Task: estimate the r2SCAN result for orthorhombic Er<sub>2</sub>ReB<sub>6</sub> in Pbam, #55.
Answer: interband ε2 (0.5 eV) 21, interband ε2 (0.75 eV) 22, interband ε2 (1 eV) 20, interband ε2 (1.25 eV) 16, interband ε2 (1.5 eV) 12 and interband ε2 (2 eV) 12